| Formula | Case | Functional | Remark | Log10 of the uptake rate on Mo(110) over that on SiO2 (150 °C) | Log10 of the uptake rate on Mo(110) over that on SiO2 (250 °C) |
|---|---|---|---|---|---|
| clean Mo(110) compared with amorphous SiO2 with an OH density of 4.1 nm⁻² | initial uptake of HfCl4 after the inhibitor (dimethylamino)trimethylsilane (100 Pa; a full layer wherever it stays), precursor supplied at 10 Pa | transition-state theory on rev-vdW-DF2//r2SCAN+rVV10 (no better than guessing on published processes) | this method missed its lab check on sticking probabilities; first steps on ideal surfaces, not a film's selectivity; one patch of a glass that a learned potential made; the slab has a lower form; this approach missed its lab check on selectivity; uptake on Mo(110) is rough; uptake on SiO2 may be too high | 11.6 | 9.4 |